Computed values

crystal, symmetry, theory, result
C12H10Cl3NO3S, P21/m, r2SCAN+rVV10, "electrons per atom (filled shells, N 2p) 4.0; band centre from the valence band top (filled shells, N 2p) -7.54 eV; electrons per atom (filled shells, S 3p) 1.5; band centre from the valence band top (filled shells, S 3p) -6.59 eV; electrons per atom (filled shells, Cl 3p) 5.1; band centre from the valence band top (filled shells, Cl 3p) -2.98 eV"
Sc2CoNi3, P63/mmc, r2SCAN, "electrons per atom (filled shells, Sc 3d) 2.0; band centre from the Fermi level (filled shells, Sc 3d) -2.23 eV; electrons per atom (filled shells, Co 3d) 7.8; band centre from the Fermi level (filled shells, Co 3d) -2.50 eV; electrons per atom (filled shells, Ni 3d) 8.8; band centre from the Fermi level (filled shells, Ni 3d) -2.18 eV"
Tl9ThTe6, I4/m, r2SCAN+rVV10, "electrons per atom (filled shells, Tl 6s) 1.8; band centre from the Fermi level (filled shells, Tl 6s) -6.11 eV; electrons per atom (filled shells, Tl 6p) 1.2; electrons per atom (filled shells, Th 6d) 2.4; electrons per atom (filled shells, Th 5f) 0.6; band centre from the Fermi level (filled shells, Th 5f) -2.39 eV"
Ag4InF8, R-3m, r2SCAN, "electrons per atom (filled shells, Ag 4d) 9.8; band centre from the Fermi level (filled shells, Ag 4d) -2.10 eV; electrons per atom (filled shells, In 5s) 0.4; band centre from the Fermi level (filled shells, In 5s) -6.56 eV; electrons per atom (filled shells, In 5p) 0.5; band centre from the Fermi level (filled shells, In 5p) -5.02 eV"
Sc2Pd3Si, P63/mmc, r2SCAN, "electrons per atom (filled shells, Sc 3d) 1.7; band centre from the Fermi level (filled shells, Sc 3d) -2.34 eV; electrons per atom (filled shells, Pd 4d) 9.2; band centre from the Fermi level (filled shells, Pd 4d) -3.86 eV; electrons per atom (filled shells, Si 3p) 3.1; band centre from the Fermi level (filled shells, Si 3p) -3.68 eV"
Hg5Te4Se, R3m, r2SCAN+rVV10, "electrons per atom (filled shells, Se 4p) 4.9; band centre from the Fermi level (filled shells, Se 4p) -2.81 eV"
Hf4RhIn, P4/mmm, r2SCAN, "electrons per atom (filled shells, Hf 5d) 3.0; band centre from the Fermi level (filled shells, Hf 5d) -1.96 eV; electrons per atom (filled shells, Rh 4d) 8.3; band centre from the Fermi level (filled shells, Rh 4d) -3.18 eV; electrons per atom (filled shells, In 5s) 1.1; band centre from the Fermi level (filled shells, In 5s) -6.34 eV"
ScNiRu, Imma, r2SCAN, "electrons per atom (filled shells, Sc 3d) 1.8; band centre from the Fermi level (filled shells, Sc 3d) -2.25 eV; electrons per atom (filled shells, Ni 3d) 8.8; band centre from the Fermi level (filled shells, Ni 3d) -2.08 eV; electrons per atom (filled shells, Ru 4d) 7.4; band centre from the Fermi level (filled shells, Ru 4d) -2.84 eV"
Ba2IClF2, P4mm, r2SCAN+rVV10, "electrons per atom (filled shells, F 2p) 5.8; band centre from the valence band top (filled shells, F 2p) -3.24 eV"
BaYCo4P4, P4/mmm, r2SCAN, "electrons per atom (filled shells, Ba 5p) 6.0; band centre from the Fermi level (filled shells, Ba 5p) -13.73 eV; electrons per atom (filled shells, Y 4d) 2.3; electrons per atom (filled shells, Co 3d) 8.0; band centre from the Fermi level (filled shells, Co 3d) -2.30 eV; electrons per atom (filled shells, P 3p) 3.9"
La2Pt9Zn, Cmmm, r2SCAN, "electrons per atom (filled shells, La 5d) 2.0; band centre from the Fermi level (filled shells, La 5d) -3.31 eV; electrons per atom (filled shells, La 4f) 0.2; band centre from the Fermi level (filled shells, La 4f) -2.19 eV; electrons per atom (filled shells, Pt 5d) 9.0; band centre from the Fermi level (filled shells, Pt 5d) -3.19 eV"
C8H6N2S6, P21/c, r2SCAN+rVV10, "electrons per atom (filled shells, C 2p) 2.6; band centre from the valence band top (filled shells, C 2p) -5.83 eV; electrons per atom (filled shells, H 1s) 0.6; band centre from the valence band top (filled shells, H 1s) -5.63 eV; electrons per atom (filled shells, N 2p) 3.0; band centre from the valence band top (filled shells, N 2p) -6.53 eV"
Ni2TeSe, Amm2, r2SCAN, "electrons per atom (filled shells, Ni 3d) 8.9; band centre from the Fermi level (filled shells, Ni 3d) -1.83 eV; electrons per atom (filled shells, Te 5s) 1.8; band centre from the Fermi level (filled shells, Te 5s) -12.09 eV; electrons per atom (filled shells, Te 5p) 4.2; band centre from the Fermi level (filled shells, Te 5p) -4.08 eV"
Mg4Ir7Si6, Im-3m, r2SCAN, "electrons per atom (filled shells, Ir 5d) 8.2; band centre from the Fermi level (filled shells, Ir 5d) -2.97 eV; electrons per atom (filled shells, Si 3p) 3.1; band centre from the Fermi level (filled shells, Si 3p) -3.83 eV"
Cu7Al3, C2/m, r2SCAN, "electrons per atom (filled shells, Cu 3d) 9.7; band centre from the Fermi level (filled shells, Cu 3d) -3.66 eV; electrons per atom (filled shells, Al 3p) 2.7; band centre from the Fermi level (filled shells, Al 3p) -4.20 eV"
C15H5BBr2Cl4F2N2O, P-1, r2SCAN+rVV10, "electrons per atom (filled shells, Cl 3p) 5.0; band centre from the valence band top (filled shells, Cl 3p) -3.86 eV; electrons per atom (filled shells, F 2p) 5.5; band centre from the valence band top (filled shells, F 2p) -4.90 eV"
RbNiIrCl6, P312, r2SCAN+U+rVV10, "electrons per atom (filled shells, Rb 4p) 6.0; band centre from the valence band top (filled shells, Rb 4p) -10.05 eV; electrons per atom (filled shells, Ni 3d) 8.3; band centre from the valence band top (filled shells, Ni 3d) -3.95 eV; electrons per atom (filled shells, Ir 5d) 7.4; band centre from the valence band top (filled shells, Ir 5d) -2.13 eV"
RbK2Au3As2, R-3m, r2SCAN+rVV10, "electrons per atom (filled shells, As 4s) 1.7; band centre from the valence band top (filled shells, As 4s) -10.27 eV; electrons per atom (filled shells, As 4p) 4.2; band centre from the valence band top (filled shells, As 4p) -2.09 eV"
Y2RhCu2, C2/m, r2SCAN, "electrons per atom (filled shells, Y 4d) 2.1; band centre from the Fermi level (filled shells, Y 4d) -2.21 eV; electrons per atom (filled shells, Rh 4d) 8.6; band centre from the Fermi level (filled shells, Rh 4d) -2.38 eV; electrons per atom (filled shells, Cu 3d) 9.7; band centre from the Fermi level (filled shells, Cu 3d) -3.13 eV"
PbLu2Te4, P2/m, r2SCAN+rVV10, "electrons per atom (filled shells, Pb 6s) 1.9; band centre from the valence band top (filled shells, Pb 6s) -7.72 eV; electrons per atom (filled shells, Pb 6p) 1.7; electrons per atom (filled shells, Lu 5d) 1.9; electrons per atom (filled shells, Lu 4f) 14; band centre from the valence band top (filled shells, Lu 4f) -5.09 eV"
ErSnGe, Cmcm, r2SCAN, "electrons per atom (filled shells, Ge 4s) 1.4; band centre from the Fermi level (filled shells, Ge 4s) -8.36 eV; electrons per atom (filled shells, Ge 4p) 2.8; band centre from the Fermi level (filled shells, Ge 4p) -2.73 eV"
C10H10O12Zn2, P21/c, r2SCAN+rVV10, "electrons per atom (filled shells, O 2p) 4.9; band centre from the valence band top (filled shells, O 2p) -3.61 eV"
LiVSeS, P63mc, r2SCAN, "electrons per atom (filled shells, V 3d) 3.8; band centre from the valence band top (filled shells, V 3d) -2.00 eV; electrons per atom (filled shells, Se 4p) 4.7; band centre from the valence band top (filled shells, Se 4p) -3.42 eV; electrons per atom (filled shells, S 3p) 4.8; band centre from the valence band top (filled shells, S 3p) -3.78 eV"
SnSe2, R-3m, r2SCAN+rVV10, "electrons per atom (filled shells, Sn 5s) 1.3; band centre from the valence band top (filled shells, Sn 5s) -7.43 eV; electrons per atom (filled shells, Sn 5p) 2.1; electrons per atom (filled shells, Se 4p) 4.4; band centre from the valence band top (filled shells, Se 4p) -1.97 eV"
Cs2Sr2PuO6, C2/m, r2SCAN+U, "electrons per atom (filled shells, O 2p) 4.9; band centre from the valence band top (filled shells, O 2p) -2.18 eV"
Ga2Sn3Br8, C2/m, r2SCAN+rVV10, "electrons per atom (filled shells, Br 4p) 5.3; band centre from the valence band top (filled shells, Br 4p) -2.83 eV"
Y8As3NSe4, R-3m, r2SCAN, "electrons per atom (filled shells, Y 4d) 1.9; band centre from the Fermi level (filled shells, Y 4d) -3.40 eV; electrons per atom (filled shells, As 4s) 1.5; band centre from the Fermi level (filled shells, As 4s) -11.49 eV; electrons per atom (filled shells, As 4p) 3.9; band centre from the Fermi level (filled shells, As 4p) -3.35 eV"
Sc9GaAl2, P4/mmm, r2SCAN, "electrons per atom (filled shells, Sc 3d) 1.9; band centre from the Fermi level (filled shells, Sc 3d) -1.10 eV; electrons per atom (filled shells, Ga 4s) 1.3; band centre from the Fermi level (filled shells, Ga 4s) -6.37 eV; electrons per atom (filled shells, Ga 4p) 2.9; band centre from the Fermi level (filled shells, Ga 4p) -1.89 eV"
MgCo2NiC, P4/mmm, r2SCAN, "electrons per atom (filled shells, Co 3d) 7.8; band centre from the Fermi level (filled shells, Co 3d) -2.34 eV; electrons per atom (filled shells, Ni 3d) 8.8; band centre from the Fermi level (filled shells, Ni 3d) -2.09 eV; electrons per atom (filled shells, C 2p) 3.6; band centre from the Fermi level (filled shells, C 2p) -5.56 eV"
SrTi2O5, Cmcm, r2SCAN, "electrons per atom (filled shells, Ti 3d) 1.9; band centre from the valence band top (filled shells, Ti 3d) -3.21 eV; electrons per atom (filled shells, O 2p) 5.0; band centre from the valence band top (filled shells, O 2p) -2.29 eV"
LaEuTe4, P4mm, r2SCAN+rVV10, "electrons per atom (filled shells, Te 5s) 1.7; band centre from the Fermi level (filled shells, Te 5s) -10.87 eV; electrons per atom (filled shells, Te 5p) 4.3; band centre from the Fermi level (filled shells, Te 5p) -2.50 eV"
RbK2PdF5, P4/mbm, r2SCAN, "electrons per atom (filled shells, Rb 4p) 6.0; band centre from the valence band top (filled shells, Rb 4p) -8.84 eV; electrons per atom (filled shells, K 3p) 6.0; band centre from the valence band top (filled shells, K 3p) -10.89 eV; electrons per atom (filled shells, Pd 4d) 8.4; band centre from the valence band top (filled shells, Pd 4d) -1.15 eV"